Computed values

When CdI2-type silicon disulfide is calculated with r²SCAN+D4, the energy relative to the P6322 structure is -214.2 meV/atom.